Calculations on ordered MnS$_{0.5}$Te$_{0.5}$ in P3m1 with optB88-vdW yield an atomic volume of 19.8 Å3/atom.
Calculations on wurtzite AlN in P6$_3$mc (+0.75% (0001) biaxial strain) with GW (G₀W₀@PBE) yield a calculated E$_g$ of 5.68 eV. In the lab, unstrained AlN (wurtzite, P63mc) shows a band gap of 6.2 eV (298 K).
With rVV10, we obtain for Sn$_3$TiS$_5$Se$_3$ in P3m1 an effective mass of electrons of 0.73 mₑ.
Calculations on Ti$_7$V in P$\bar{6}$m2 with GGA-PBEsol yield a calculated E$_g$ of 0.00 eV.
Calculations on Mg$_4$ZrSnO$_8$ in F$\bar{4}$3m with r²SCAN yield a ΔE$_f$ of -2.91 eV per atom.
With GGA-PBEsol, we obtain for ordered Ge$_{2.5}$Si$_{0.5}$N$_4$ in I$\bar{4}$ (remark: doubtful) a directionally averaged hole effective mass (harmonic mean) of 1.419 mₑ.
With MACE-MPA-0 (machine-learned potential), we obtain for ordered Hf$_{0.25}$Zr$_{0.25}$Ti$_{0.5}$N in Pmmm (+0.8% (010) biaxial strain) (remark: without LO-TO splitting) a top zone-centre optical mode of 555 cm⁻¹.
With SevenNet-0 (machine-learned potential), we obtain for AuAlSeTe in R3m an atomic volume of 28.4 Å3/atom.